r2SCAN+D3(BJ) predicts that the (11-20) surface plane of SnInAg (P3m1) (d_slab = 8.7 Å) has a D(E) averaged from about 0.2 eV below to about 0.2 eV above E_F of 0.319 states/eV per atom. DFT (r2SCAN) predicts that the (100) surface of TaW2Mo2 (C2/m) (6.5 Å film) has a D(E) averaged from about 0.2 eV below to about 0.2 eV above E_F of 0.902 states/eV per atom. DFT (PBE) predicts that the (010) surface plane of ordered W0.5Mo0.5Si2 (Cmmm) (d_slab = 7.9 Å) has a D(E) averaged from about 0.2 eV below to about 0.2 eV above E_F of 0.487 states/eV per atom. DFT (LDA) predicts that Co2Fe3 (R-3m) has a D(E) averaged from about 0.2 eV below to about 0.2 eV above E_F of 1.061 states/eV per atom, a DOS spin polarization near E_F of -39.14 % and a maximum local spin moment of 2.435 Bohr magnetons. DFT (PBE) predicts that the (110) surface of HfZr2Ti2N5 (I4/mmm) (8.9 Å film) has a D(E) averaged from about 0.2 eV below to about 0.2 eV above E_F of 0.473 states/eV per atom. DFT (PBE) gives the (11-20) surface of PdPtSbI (P3m1) (8.5 Å film) a D(E) averaged from about 0.2 eV below to about 0.2 eV above E_F of 0.436 states/eV per atom. DFT (PBE) gives the (110) surface plane of Ga4Ni3 (C2/m) (d_slab = 10.9 Å) a D(E) averaged from about 0.2 eV below to about 0.2 eV above E_F of 0.514 states/eV per atom. DFT (PBEsol) predicts that the (11-20) surface plane of RhRu (R-3m) (d_slab = 5.3 Å) has a D(E) averaged from about 0.2 eV below to about 0.2 eV above E_F of 1.517 states/eV per atom. DFT (PBEsol) gives the (111) surface plane of fluorite EuF2 (d_slab = 13.3 Å) (remark: doubtful) a D(E) averaged from about 0.2 eV below to about 0.2 eV above E_F of 0.347 states/eV per atom and a DOS spin polarization near E_F of 88.06 %. DFT (PBEsol) predicts that the (001) surface plane of rock-salt CdO (d_slab = 14.1 Å) has a D(E) averaged from about 0.2 eV below to about 0.2 eV above E_F of 0.055 states/eV per atom. rVV10 gives the (001) surface of AuGa (Pnma) (12.7 Å film) a D(E) averaged from about 0.2 eV below to about 0.2 eV above E_F of 0.346 states/eV per atom. DFT (r2SCAN) predicts that the (110) surface plane of NiCo2Ti3Si3 (Amm2) (d_slab = 3.5 Å) has a D(E) averaged from about 0.2 eV below to about 0.2 eV above E_F of 0.690 states/eV per atom. DFT (r2SCAN) gives η-Sn4Au (Ccce) a D(E) averaged from about 0.2 eV below to about 0.2 eV above E_F of 0.411 states/eV per atom. DFT (PBEsol) predicts that the (110) surface plane of Al4PtCoRu2 (P4/mmm) (d_slab = 4.2 Å) has a D(E) averaged from about 0.2 eV below to about 0.2 eV above E_F of 1.063 states/eV per atom, a DOS spin polarization near E_F of -30.22 % and a maximum local spin moment of 1.108 Bohr magnetons. DFT (LDA) predicts that the (100) surface plane of AgAu2Zr5Hf (Fmm2) (d_slab = 9.2 Å) has a D(E) averaged from about 0.2 eV below to about 0.2 eV above E_F of 1.216 states/eV per atom. DFT (LDA) predicts that a 2D slab of YCI (C2/m) (1-layer-thick film) has a D(E) averaged from about 0.2 eV below to about 0.2 eV above E_F of 0.255 states/eV per atom. DFT (PBE) gives the (100) surface plane of NiPdGe (Pmn2_1) (d_slab = 5.8 Å) a D(E) averaged from about 0.2 eV below to about 0.2 eV above E_F of 0.624 states/eV per atom. DFT (PBE) predicts that the (11-20) surface plane of NbGeCSi (P3m1) (d_slab = 5.5 Å) (remark: doubtful) has a D(E) averaged from about 0.2 eV below to about 0.2 eV above E_F of 0.380 states/eV per atom. DFT (r2SCAN) gives the (100) surface plane of Cu2Sb-type AlMnGe (d_slab = 9.6 Å) a D(E) averaged from about 0.2 eV below to about 0.2 eV above E_F of 0.391 states/eV per atom, a DOS spin polarization near E_F of -29.29 % and a maximum local spin moment of 3.220 Bohr magnetons. DFT (PBE) predicts that TiHf3C2N2 (P4mm) has a D(E) averaged from about 0.2 eV below to about 0.2 eV above E_F of 0.246 states/eV per atom, a VRH shear modulus G of 187.4 GPa, an E_VRH of 448.9 GPa, an elastic modulus C11 of 487.9 GPa, an elastic modulus C12 of 146.1 GPa and an elastic modulus C13 of 105.2 GPa. PW91 gives a 2D slab of FeCl2 (R-3m) (N = 3 layers) a D(E) averaged from about 0.2 eV below to about 0.2 eV above E_F of 0.751 states/eV per atom, a DOS spin polarization near E_F of -100 % and a maximum local spin moment of 3.429 Bohr magnetons. DFT (PBE) gives the (010) surface of NbPt2 (Immm) (4.0 Å film) (remark: doubtful) a D(E) averaged from about 0.2 eV below to about 0.2 eV above E_F of 0.798 states/eV per atom. DFT (LDA) predicts that a thin (001)-oriented layer of TiSi2 (thickness ≈ 11 Å, Zr substituted for the outermost Ti) has a D(E) averaged from about 0.2 eV below to about 0.2 eV above E_F of 0.475 states/eV per atom. DFT (LDA) gives a thin (001)-oriented layer of NiHf (thickness ≈ 8 Å, Zr substituted for the outermost Hf) a D(E) averaged from about 0.2 eV below to about 0.2 eV above E_F of 0.852 states/eV per atom.